Calculated properties

Compound	Symmetry	Method	Cell length a [Å]	b lattice parameter [Å]	Cell length c [Å]
monoclinic Hg15BiO16	No. 8	r²SCAN+D3(BJ)	13.55	10.87	9.487